Computed values

Task: estimate the RPBE molecular dynamics result for one impact of a neutral 15 eV Ar atom on p(2×2)-reconstructed Si(100) (initially bare, buckled dimers) after an uptake of 13.5 F atoms nm⁻² (incident along the normal, aimed at a point 0.1 Å from the highest atom, which is F, on a line that passes 0.10 Å from F 1.0 Å above the top and 1.01 Å from Si 0.2 Å below the top, slab at 0 K) (remark: not checked against measurements; one trajectory, not a mean).
Answer: kinetic energy of the scattered Ar 1.12 eV and reflected Ar energy as a percentage of its incident energy 7.5 %